First-principles data

cation–anion codoped Pca2₁ HfO$_{2}$ (Y on 3.12% of cation sites, H on 1.56% of anion sites), zero external stress, random alloy modelled by one Hf$_{31}$YO$_{63}$H SQS by DFT-r2SCAN (remark: not checked against measurements) => lattice constant a 5.251 Å, lattice constant b 5.037 Å, lattice constant c 5.069 Å
SiO$_{2}$(101) (α-cristobalite, 4.9 single silanols/nm²), band of the Si-O stretch of OH bonded to Si (mixed with the motion of the slab's own bonds; 5 modes per cell) at the reacting site after the step O-HfCl3* + Me2NNH2 → O-HfCl2(NHNMe2)* + HCl (earlier: HfCl4 binds at O-H and loses Cl as HCl), 1.6 nm² per periodic cell by r2SCAN+rVV10 (remark: such values missed their lab check in r2SCAN+rVV10; the product may have lower forms) => harmonic wavenumber (intensity-weighted mean) 963 cm-1, harmonic wavenumber with D in place of H 937 cm-1
clean Ge(100)-p(2×2) surface with asymmetric dimers, C atom (in C6H18N3Ti; bonded to 3 H and N; one of 6 alike) of the adsorbed product of the step Ti(NMe2)4 → Ti(NMe2)3* + NMe2*, adsorption density 0.78 nm⁻² by r2SCAN+rVV10 (remark: the product may have lower forms) => shortest bond length C-H 1.09 Å, longest bond length C-H 1.10 Å, bond length C-N 1.46 Å, height above the adsorbate-free surface's top heavy atom 1.9 Å
TaN (P$\bar{6}$2m, hexagonal), Ru interstitial migration by RPBE on r2SCAN geometries (remark: not checked against measurements; may not be converged with the cell's size) => solution energy at the highest saddle (against bulk Ru) 9.70 eV